Computed values

Task: estimate the MACE-MPA-0 (machine-learned potential) result for PtPbPO6 (space group No. 149).
Answer: ΔH_f -1.4 eV/atom

Q: What does PBEsol give for Na3Ag2AuF6 (space group No. 12)?
A: The ΔH_f is -1.8 eV/atom.